Calculated properties

Boltzmann equation in r2SCAN run on CuSbS [Pnma] (remark: without scattering by electrons) finished: ratio of the largest to the smallest principal lattice thermal conductivity at 300 K calculated with r2SCAN = 1.86, smallest principal value of the lattice thermal conductivity tensor at 300 K calculated with the r²SCAN functional = 3.29 W/(m K), directionally averaged lattice thermal conductivity κ_L at 300 K from the r2SCAN phonon BTE = 4.33 W/(m K)
Boltzmann equation in r2SCAN run on SnScH [P-6m2] (remark: without scattering by electrons; metallic, and in good metals electrons carry most of the heat; the lattice part leaves out scattering by electrons, so may be too high) finished: ratio of the largest to the smallest principal lattice thermal conductivity at 300 K calculated with r2SCAN = 1.17, smallest principal value of the lattice thermal conductivity tensor at 300 K calculated with the r²SCAN functional = 6.59 W/(m K), directionally averaged lattice thermal conductivity κ_L at 300 K from the r2SCAN phonon BTE = 7.33 W/(m K)
Boltzmann equation in r2SCAN run on CoAgF6 [P-1] (remark: without scattering by spins) finished: ratio of the largest to the smallest principal lattice thermal conductivity at 300 K calculated with r2SCAN = 3.74, smallest principal value of the lattice thermal conductivity tensor at 300 K calculated with the r²SCAN functional = 1.52 W/(m K), directionally averaged lattice thermal conductivity κ_L at 300 K from the r2SCAN phonon BTE = 3.73 W/(m K)
Boltzmann equation in r2SCAN run on IrCs4O4 [C2/m] (remark: without scattering by spins) finished: ratio of the largest to the smallest principal lattice thermal conductivity at 300 K calculated with r2SCAN = 1.88, smallest principal value of the lattice thermal conductivity tensor at 300 K calculated with the r²SCAN functional = 0.63 W/(m K), directionally averaged lattice thermal conductivity κ_L at 300 K from the r2SCAN phonon BTE = 0.96 W/(m K)
Boltzmann equation in r2SCAN run on GaIn2Cu3Se6 [C2] finished: ratio of the largest to the smallest principal lattice thermal conductivity at 300 K calculated with r2SCAN = 1.07, smallest principal value of the lattice thermal conductivity tensor at 300 K calculated with the r²SCAN functional = 5.38 W/(m K), mean fractional phonon linewidth ⟨Γ/ω⟩ at T = 300 K from r²SCAN = 2.8 %, directionally averaged lattice thermal conductivity κ_L at 300 K from the r2SCAN phonon BTE = 5.62 W/(m K)
Boltzmann equation in r2SCAN run on FeRb3O3 [C2/m] (remark: without scattering by spins) finished: ratio of the largest to the smallest principal lattice thermal conductivity at 300 K calculated with r2SCAN = 1.6, smallest principal value of the lattice thermal conductivity tensor at 300 K calculated with the r²SCAN functional = 0.72 W/(m K), directionally averaged lattice thermal conductivity κ_L at 300 K from the r2SCAN phonon BTE = 0.93 W/(m K)
Boltzmann equation in r2SCAN run on IrK4O4 [C2/m] (remark: without scattering by spins) finished: ratio of the largest to the smallest principal lattice thermal conductivity at 300 K calculated with r2SCAN = 1.6, smallest principal value of the lattice thermal conductivity tensor at 300 K calculated with the r²SCAN functional = 1.15 W/(m K), directionally averaged lattice thermal conductivity κ_L at 300 K from the r2SCAN phonon BTE = 1.60 W/(m K)
Boltzmann equation in r2SCAN run on IrBa2O5 [Pnma] (remark: without scattering by spins) finished: ratio of the largest to the smallest principal lattice thermal conductivity at 300 K calculated with r2SCAN = 2.25, smallest principal value of the lattice thermal conductivity tensor at 300 K calculated with the r²SCAN functional = 1.06 W/(m K), directionally averaged lattice thermal conductivity κ_L at 300 K from the r2SCAN phonon BTE = 1.59 W/(m K)
Boltzmann equation in r2SCAN run on NbCrBa2O6 [P6_3/mmc] (remark: without scattering by spins) finished: ratio of the largest to the smallest principal lattice thermal conductivity at 300 K calculated with r2SCAN = 1.07, smallest principal value of the lattice thermal conductivity tensor at 300 K calculated with the r²SCAN functional = 5.02 W/(m K), directionally averaged lattice thermal conductivity κ_L at 300 K from the r2SCAN phonon BTE = 5.26 W/(m K)
Boltzmann equation in r2SCAN run on CrBeLa3S7 [P6_3] (remark: without scattering by spins) finished: ratio of the largest to the smallest principal lattice thermal conductivity at 300 K calculated with r2SCAN = 1.86, smallest principal value of the lattice thermal conductivity tensor at 300 K calculated with the r²SCAN functional = 1.93 W/(m K), directionally averaged lattice thermal conductivity κ_L at 300 K from the r2SCAN phonon BTE = 2.49 W/(m K)
Boltzmann equation in r2SCAN run on ordered Ga0.125Al0.875N [Cm] finished: ratio of the largest to the smallest principal lattice thermal conductivity at 300 K calculated with r2SCAN = 1.18, smallest principal value of the lattice thermal conductivity tensor at 300 K calculated with the r²SCAN functional = 124.74 W/(m K), mean fractional phonon linewidth ⟨Γ/ω⟩ at T = 300 K from r²SCAN = 0.2 %, directionally averaged lattice thermal conductivity κ_L at 300 K from the r2SCAN phonon BTE = 139.08 W/(m K)
Boltzmann equation in r2SCAN run on stannite-type CFTSe (remark: without scattering by spins) finished: ratio of the largest to the smallest principal lattice thermal conductivity at 300 K calculated with r2SCAN = 1.07, smallest principal value of the lattice thermal conductivity tensor at 300 K calculated with the r²SCAN functional = 6.22 W/(m K), directionally averaged lattice thermal conductivity κ_L at 300 K from the r2SCAN phonon BTE = 6.52 W/(m K)
Boltzmann equation in r2SCAN run on FeBaTeO6 [C2] (remark: without scattering by spins) finished: ratio of the largest to the smallest principal lattice thermal conductivity at 300 K calculated with r2SCAN = 1.6, smallest principal value of the lattice thermal conductivity tensor at 300 K calculated with the r²SCAN functional = 3.96 W/(m K), directionally averaged lattice thermal conductivity κ_L at 300 K from the r2SCAN phonon BTE = 5.36 W/(m K)
Boltzmann equation in r2SCAN run on FeMnLiO4 [Imma] (remark: without scattering by spins) finished: ratio of the largest to the smallest principal lattice thermal conductivity at 300 K calculated with r2SCAN = 1.28, smallest principal value of the lattice thermal conductivity tensor at 300 K calculated with the r²SCAN functional = 13.29 W/(m K), directionally averaged lattice thermal conductivity κ_L at 300 K from the r2SCAN phonon BTE = 14.81 W/(m K)